Computed values

TiSSe (space group P-6m2) (P-6m2 order with 0% unlike pairs) was studied in PBE+D3(BJ), where its unit-cell parameter a equals 3.380 angstrom, its cell parameter along the c axis equals 11.86 angstrom, its volumetric mass density equals 4.497 g/cm^3 and its ⟨d_NN⟩ equals 2.494 angstrom. Within PBE, WV8Ta3 (space group R3m) (-1.2% biaxial strain in the (0001) plane) is found to have a unit-cell parameter a of 4.957 angstrom, a cell parameter along the c axis of 24.95 angstrom, a volumetric mass density of 10.64 g/cm^3, a ⟨d_NN⟩ of 2.627 angstrom, a shortest center-to-vertex distance in the V coordination polyhedron of 2.475 angstrom and a maximum first-shell V–neighbour separation r_max of 2.545 angstrom.